Computed values

[N12] ordered In0.6Ga0.4As (R3m): computed E_gap = 0.00 eV
[PET-OMat-S (machine-learned potential)] L12 VPt3, +1% axial strain in the [111] direction: strain energy Es = 1.380 meV per atom, uniaxial stress (tension positive) = 2.970 GPa
[DFT (PBEsol)] Sc2Fe2Al (Immm): bulk modulus K = 117 GPa
[DFT (PBEsol)] Sc4PtIr3 (I4/mmm) (remark: without LO-TO splitting): highest optical phonon frequency at Γ = 329 1/cm
[HSE06 hybrid DFT] θ-tantalum(III) nitride, (10-10)-plane biaxial strain: -1.5% (remark: doubtful): computed minimum direct band gap = 0.528 eV
[LAK] magnesium metasilicate (MgSiO3) (C2/m): electron band mass = 0.44 m_0
[PBEsol+DMFT] MoPt3 (P6_3/mmc): largest long-lived d-shell local moment in the paramagnetic state = 0.228 μB, highest instantaneous on-site magnetic moment of the d electrons = 1.801 μB, ratio of the quasiparticle effective mass to the band mass = 1.122
[revM06] GaAlAsSb (P3m1): computed E_gap = 2.13 eV
[PBEsol+D3(BJ)] CsGeO6I (P312): elastic tensor component C33 = 67.69 GPa, elastic tensor component C44 = 15.64 GPa, isotropic Poisson ratio (VRH) = 0.297, vL (polycrystal) = 4.555 km s⁻¹, transverse wave speed cT in a polycrystalline solid = 2.447 km s⁻¹, elastic Debye temperature θD = 320.4 K
[r2SCAN meta-GGA] RbLiGa2S4 (I-4), +3% biaxial strain in the (100) plane: strain energy Es = 7.067 meV per atom, ⟨σ∥⟩ (tension positive) = 1.522 GPa
[r²SCAN-L] ScZr3 (P4/mmm), cell parameters taken from YZr3: mean density of states in a window of roughly ±0.2 eV centred on EF = 1.527 states/eV per atom, average Fermi velocity = 2.154 10⁵ m/s
[PET-MAD-S 1.6 (machine-learned potential)] Sn7C (P-43m), sheared by +3% between the [001] and [110] axes: strain energy Es = 2.290 meV per atom, shear stress component = 0.801 GPa